Computed values

1. Sr2ZnNAs(100) slab [No. 11], 13.0 Å thick film: HSE12s E_vac − E_VBM 2.52 eV
2. Sr2Sb2Te(101) slab [No. 139], 4.2 Å thick film: MS0 E_vac − E_VBM 3.42 eV